Compound, Symmetry, System, Theory, Remark, Result
H_i in a-In-Mg-O (In:Mg = 5:1), -, 145-atom sample no. 6, r²SCAN, a learned potential made the glass; not checked against measurements; the RPA puts such levels lower in energy; the trap may ionise in a larger cell, "E_CBM − ε(+1/-1), each charge state in its own ground-state site -1.19 eV"
ordered Sc0.125Al0.875N, Cm, "interstitial chlorine atom, an ordered alloy", HSE, a lower state may be missing; not converged with the cell's size; the host's gap may be too narrow; the guest may have taken a host atom's site; this method missed its lab check, E(2+/+) - E_VBM 1.13 eV; E_CBM - E(2+/+) 4.22 eV
antiferrodistortive strontium titanium oxide, -, "magnesium–hydrogen complex (Mg(Ti)–H(i)), charge 0, spin 1/2, about C1 symmetry, nucleus: O with 1 H at 1.82 Å, 1 Ti at 1.86 Å, 1 Mg at 2.07 Å and 3 Sr at 2.71 to 2.92 Å, 2.76 Å from the atom with the most spin", r²SCAN on HSE06 geometries, this charge is never the stable one; some of the distortion may be the host's own; in a test radical the isotropic part was over 25% off the all-electron value, ¹⁷O isotropic hyperfine coupling constant -13.0 MHz; anisotropic part b of the ¹⁷O hyperfine interaction (A∥ = a_iso + 2b) -10.8 MHz
Al3Ni2, P-3m1, "interstitial carbon (C(i)) diffusion, in the slowest direction, along [001]", PBEsol + harmonic transition-state theory on rescaled r²SCAN geometries and vibrations, not checked against measurements, "log10 diffusivity (m²/s, T = 100 °C) -17.5; log10 diffusivity (m²/s, T = 400 °C) -12.7; log10 diffusivity (m²/s, T = 800 °C) -10.4; log10 of the diffusion pre-exponential factor D0 (m²/s) at 400 °C -6.7"
a-Si3N4 surface at coverages of 4.3 nm⁻² for NH2 and 4.3 nm⁻² for NH, -, "etch step (*N)3Si(NH2) + HF(g) → (*N)2SiF(NH2) + *NH (HF breaking the Si-N back bond, with a neighbouring group of the surface as the proton's relay), at the Si that starts bonded to N at 1.72, N at 1.75, N at 1.77 and N at 1.77 Å, whose 1.77 Å bond breaks, 1.16 nm² cell", HSE06-D3(BJ)//r²SCAN+rVV10, "r2SCAN+rVV10 missed its lab check on barriers; a barrierless path may exist; a higher saddle may lie on the way; its edge-sharing tetrahedra may be unusually reactive; one patch of a glass that a learned potential made; one site of one small amorphous model; the saddle covers only a later part of the step; the surface is metastable, as it has a lower form", activation energy from the adsorbed state 2.18 eV; transition state energy ETS referenced to the free reactants 1.24 eV
amorphous In-Ga-Zn oxide (In:Ga:Zn = 2:3:1), -, "Ga atom (bonded to 4 O; 3.75 Å from the defect) at interstitial H (charge -1; as H on metal; nearest metals In at 1.9 Å, In at 1.9 Å, In at 2.8 Å, Ga at 3.0 Å and Ga at 3.1 Å)", r²SCAN, "not checked against measurements; a learned potential made the glass; usually not the lowest form at this charge; includes a lasting rearrangement of the glass; without the cell's charged background, about 0.2 eV higher per unit of positive charge; with the core hole its sign may differ", "Ga 1s binding energy shift without final-state effects, relative to the Ga average in the defect-free film -0.61 eV; initial-state Ga 1s core-level shift (CLS) from the same atom's binding energy in the pristine structure -0.68 eV"
amorphous In-Zn oxide (In:Zn = 1:2), -, "In atom (bonded to 6 O at 2.13 to 2.47 Å), defect-free, quenched sample 7", r²SCAN, "such values missed their lab check, which had only other elements; a learned potential made the glass", nuclear quadrupole interaction constant C_Q(¹¹⁵In) 231 MHz; EFG tensor asymmetry 0.37
a-SiO2 with 4.1 surface OH sites per nm², -, "band of the Si-O stretch of O bonded to Hf and Si (mixed with the symmetric Hf-O stretch of O bonded to Hf and Si; motion of the slab's own bonds; the higher in wavenumber of 2 such; one mode per cell) at the reacting site before the step (O)2HfCl2* + H2O → (O)2HfCl(OH)* + HCl (earlier: HfCl4 binds at O-H and loses Cl as HCl, then the grafted group loses Cl as HCl to another O-H), 1.5 nm² cell", GGA-PBEsol, "such values missed their lab check in r2SCAN+rVV10; one small patch, and a learned potential made the glass", harmonic vibrational frequency 1089 cm-1
amorphous Al2O3 on an amorphous InGa3Zn2O8 substrate, -, O atom (bonded to 3 Al at 1.77 to 1.86 Å; 3.3 Å from the defect's centre; 2.4 Å into the amorphous Al2O3 from the interface) at an O vacancy with added 2 H (charge +2; 0.9 Å into the amorphous InGa3Zn2O8 from the interface) in a stack, PBEsol ΔSCF on HSE06 geometries, atoms' shifts narrowly missed their lab check; one small model of the interface; includes a wider rearrangement of the stack, "O 1s chemical shift from the average binding energy in the bulk-like region of the amorphous Al2O3 in the absence of the defect 1.25 eV; O 1s core-level shift in the initial-state approximation, relative to the average for atoms inside the amorphous Al2O3 in the absence of the defect 1.17 eV; final-state contribution to the O 1s core-level shift relative to the mean line inside defect-free amorphous Al2O3 0.08 eV"
otherwise clean InAs(001)-β2(2×4), -, "reaction AsH2C(CH3)3(g) + CH3* → AsHC(CH3)3* + CH4(g) (exchange with a surface group; the molecule's H atom bonds to the surface group's C atom, and the rest of the molecule stays on the surface) at a surface In atom at the trench's edge, a neighbouring As bears H, 2.96 nm² cell", RPBE//r²SCAN+rVV10, not checked against measurements, "E_ads before reaction (negative = bound) 0.01 eV; ΔE_rxn from the separated reactants to the separated products -0.28 eV; energy of the adsorbed products relative to the separated reactants, before desorption -0.15 eV; product desorption energy -0.13 eV"
amorphous gallium-zinc oxide (1:2 Ga:Zn), -, "O atom (bonded to 2 Ga and 1 Zn; 3.00 Å from the defect) at an O vacancy with one H 2.6 Å away (charge -1; as H on metal; the missing O was bonded to 4 Zn; the metals nearest to the vacant site are Zn at 1.5 Å, Zn at 1.6 Å, Zn at 1.8 Å, Zn at 2.1 Å and Zn at 3.5 Å)", LAK on r²SCAN geometries, "such values missed their lab check; a learned potential made the glass; metals trap two of the electrons, and in HSE06 such forms are almost never as stable as charge +1", ¹⁷O quadrupole coupling C_Q (eQV_zz/h) 4.73 MHz
hydroxylated (0001) surface of α-Al2O3 with a bridging OH density of 15.3 nm⁻², -, "reaction O-H* + Ni(acac)2 → O-Ni(acac)* + Hacac (first ligand exchange), 1.37 nm² cell", rev-vdW-DF2//r²SCAN+rVV10, r2SCAN+rVV10 missed its lab check on barriers; a spin crossing wasn't calculated; a structure isn't fully relaxed, "activation energy from the adsorbed state 1.71 eV; Ea,overall incl. desorption (largest energy increase from any state to a later one) 2.33 eV"
monoclinic HfO2, P21/c, "S on O's site next to Zr on Hf's site, in its lowest form at each charge", HSE, not checked against measurements, "formation energy change ΔE_form at the VBM for defect charge +2 and a -1.5% hydrostatic change in cell volume 131 meV; formation energy change ΔE_form at the VBM for defect charge +2 and a +1.5% hydrostatic change in cell volume -162 meV; change in defect formation energy at -2% biaxial strain in the (001) plane for charge state +2, with the Fermi level at the VBM 343 meV; change in defect formation energy at +2% biaxial strain in the (001) plane for charge state +2, with the Fermi level at the VBM -420 meV; formation energy change ΔE_form at the VBM for defect charge +2 (uniaxial stress ∥ [100], -1% strain) 5 meV; formation energy change ΔE_form at the VBM for defect charge +2 (uniaxial stress ∥ [100], +1% strain) -11 meV"
amorphous Ga-Zn oxide (Ga:Zn = 1:5), -, "Zn atom (bonded to 5 O at 2.01 to 2.34 Å), defect-free, quenched sample 5", HSE06 on r²SCAN geometries, "such values missed their lab check; a learned potential made the glass; the sign means little, as η is near 1", ⁶⁷Zn quadrupole coupling constant (C_Q) 13.1 MHz
[Fe(H2O)6]³⁺(aq) + C6H6NO6³⁻(aq) ⇌ [Fe(C6H6NO6)(H2O)2](aq) + 4 H2O, -, "ligand, in any protonation state: nitrilotriacetate", r²SCAN-D4/SMD//B3LYP-D4 with 12 explicit outer waters, the same calculation in ωB97M-V/SMD missed its lab check; the method's mean absolute error on like measurements is 2.9 log units, lg K for complex formation at 25 °C 26.5
InAl7N8, Cm, "interstitial Pd, an ordered alloy", HSE, a lower state may be missing; less sure for a partly filled d or f shell; the host's gap may be too narrow; this method missed its lab check, E(2+/+) - E_VBM 1.08 eV; E_CBM - E(2+/+) 3.46 eV; E(+/0) - E_VBM 1.55 eV; donor ionization energy (+/0) 2.99 eV
(-111) face of bare monoclinic ZrO2, -, "ordered monolayer of the alcohol C4H10O (R-OH → RO* + H*, R = butyl, H* on a surface anion), 4.51 molecules per nm², 2 per cell", optB88-vdW on rev-vdW-DF2 geometries, "this kind of calculation missed its lab check; such changes were mostly too negative; protons moved, so the layer isn't quite the equation's product", "work function change upon coating (vacuum level shift, no band bending) -1.47 eV"
"gas-phase elimination of Hacac (enol acetylacetone) from Co(acac)2 + HI, forming Co(acac)I", -, "Hacac: acetylacetone (enol), acac: acetylacetonate", transition-state theory with Eckart tunneling on ωB97M-V//ωB97X-D3(BJ), "this method missed its lab check on rates; overstated, as the saddle lies below the reactants", log₁₀ of the rate coefficient in cm³ molecule⁻¹ s⁻¹ at 100 °C in the high-pressure limit -12.9; log₁₀ of the rate coefficient in cm³ molecule⁻¹ s⁻¹ at 200 °C in the high-pressure limit -13.0; log₁₀ of the rate coefficient in cm³ molecule⁻¹ s⁻¹ at 300 °C in the high-pressure limit -13.0; log₁₀ of the rate coefficient in cm³ molecule⁻¹ s⁻¹ at 400 °C in the high-pressure limit -13.0
bromine-doped ZnSe (F-43m) with a dopant concentration of 3.4×10²⁰ atoms/cm³ (1.56% of the selenium replaced), -, "periodic array of neutral dopants, at the undoped r2SCAN lattice, site symmetry -43m", r²SCAN, not checked against measurements, average first-shell distance around bromine 2.687 Å; shift of Br away from its nominal lattice site 0.00 Å; mean undoped-host bond length at the substitution site 2.454 Å
perovskite SrZrO3 with 1 Bi and 1 K for Sr per 8 formula units, -, "lowest arrangement found, stress-free, space group Pm, pseudocubic axes a ≤ b ≤ c, single domain at 0 K and fixed strain", LDA, "not checked against measurements; functionals give different space groups; the cell is polar, so this may be a frozen ferroelectric's response", εr along a between E = −1 and +1 MV/cm 69.9; change in a-axis polarization from 0 to 1 MV/cm 6.10 μC/cm²; energy-storage density W at E = 1 MV/cm (E ∥ a) 3.63 J/cm³
aqueous cleavage of the Ge-O bond of Ge(GeH3)3-OGeH3 (a cluster model of germanium's native oxide) by H2O2 (keeping its O-O bond), -, "3 further explicit waters, etchant at 1 mol/L, an alternative to the lowest path found, associative path", PBE0-D3(BJ)/SMD//B3LYP-D4, "this method missed its lab check; rough, as a constrained structure stands in for a saddle", Gibbs free energy barrier at 25 °C (largest rise from the reactants or any preceding minimum) 113.5 kJ/mol
O dangling bond (backed by two Al) with Cl in place of the O near the interface of amorphous Al2O3 on monolayer WSe2, -, 1.3 Å into the amorphous Al2O3 from interface 1, r²SCAN+rVV10, one site in one model; the defect moves or rebonds away from this site; includes a wider rearrangement of the stack; not checked against measurements, passivation reaction energy (negative if exothermic) exchanging atoms with Cl2 molecules and O2 molecules (Fermi level at mid-gap of monolayer WSe2) 1.72 eV
the reaction SiH3N(CH3)2* → N(CH3)2* + SiH3* on Si-terminated CoSi2(111) precovered with 3.4 (EtCp) per nm², -, 1.49 nm² cell, optB88-vdW//rev-vdW-DF2, the same calculation in rev-vdW-DF2 missed its lab check on clean surfaces' barriers; the layer has a lower arrangement that the search missed, "ETS − EIS, with the adsorbed reactant as initial state 1.42 eV; energy of the activated complex relative to the reactant in the gas phase 0.86 eV"
"Si(110), with one H on each top Si atom", -, "etch step (*Si)Si(OH)3 + HF(g) → *SiH + SiF(OH)3(g) (HF breaking the last Si-Si back bond; once the site has reacted with 2 H2O), 1.25 nm² cell", transition-state theory on HSE06-D3(BJ)//r²SCAN+rVV10 with a ωB97M-V cluster correction, r2SCAN+rVV10 missed its lab check on barriers, decadic logarithm of the barrier-crossing frequency per vacant site in s⁻¹ from the gas at 1 Torr and 25 °C -19.1; decadic logarithm of the barrier-crossing frequency per vacant site in s⁻¹ from the gas at 1 Torr and 250 °C -9.8; decadic logarithm of the barrier-crossing frequency per vacant site in s⁻¹ from the gas at 1 Torr and 600 °C -4.7; log10 of the rate constant in s⁻¹ for reaction from the adsorbed state at 25 °C -16.3; log10 of the rate constant in s⁻¹ for reaction from the adsorbed state at 250 °C -4.0; log10 of the rate constant in s⁻¹ for reaction from the adsorbed state at 600 °C 2.5
amorphous indium-gallium oxide (1:1 In:Ga), -, "O atom (neighbours Ga at 1.85 Å (which has 4 O), Ga at 1.88 Å (5 O), In at 2.00 Å (5 O); 2.44 Å from the defect) at interstitial H (charge -1; as H on metal; nearest metals Ga at 1.8 Å, In at 2.1 Å, In at 2.3 Å, In at 3.0 Å and Ga at 3.3 Å)", r²SCAN ΔSCF, "not checked against measurements; a learned potential made the glass; usually not the lowest form at this charge; without the cell's charged background, about 0.2 eV higher per unit of positive charge", O 1s BE shift vs. mean O BE of the defect-free film -0.53 eV
the reaction Al(CH3)F* → Al(CH3)* + F* on Al/Rh-terminated RhAl(110) precovered with 6.9 Al(CH3) per nm², -, 1.01 nm² cell, r²SCAN+rVV10//rev-vdW-DF2, "this method puts whole depositions too far uphill; the layer rearranges into a higher form than its reference, and a lower one may exist; an adsorbed state may be short-lived; the surface itself rearranges", ΔE of reaction with adsorbates at infinite separation 0.50 eV
Al(CH3)2Cl + HBr → Al(CH3)2Br + HCl (gas-phase protonolysis), -, -, ωB97M-V//ωB97X-D3(BJ), this method missed its lab check on activation energies; the saddle lies below the separated products, "ΔH‡ (298 K, singlet path, vs. separated reactants) -10.6 kJ/mol"
short-circuited HfN(111)/HfO2(001)/HfN(111) capacitor with a polar Pca2_1 film and Hf-terminated electrodes, -, "8 cation planes thick, rock-salt HfN strained to fit the film, abrupt single-domain model, polarization counted from cubic fluorite", TASK on r²SCAN+rVV10 geometries, not checked against measurements; the electrode is strained by up to 5.8%, "E⊥ in the film (normal to the film plane, negative if opposing P) 4.2 MV/cm"
carbon, Fd-3m, "oxygen substitutional, net spin 0 μB at charge +2 and 1 μB at charge +1", DD-r²SCAN, -, "generalized coordinate change ΔQ, charge states +2/+1 1.44 amu^½ Å; maximum atomic displacement between charge states +2 and +1 0.27 Å"
SiH3Cl* dissociation to SiH2Cl* + H* on the (111) face of Si-terminated NiSi2 carrying 1.7 PF3 per nm², -, 1.15 nm² cell, rev-vdW-DF2, this method missed its lab check on clean surfaces' barriers; an adsorbed state may be short-lived, reverse activation barrier from the separately adsorbed products 1.52 eV
gaseous InI2, -, name: indium diiodide, binary-encounter-Bethe (BEB) theory on G0W0 levels//ωB97X-D3(BJ), not checked against measurements, incident electron energy at maximum ionization cross section 55 eV
"excess Ge atom dissolved in methylated organosilicate (SiCOH), one –CH3 per Si", -, "charge 0, mean over cells' lowest sites", r²SCAN, the glass is a bond-switching model, Bader charge of Ge 1.25 e; total magnetisation 0.0 μ_B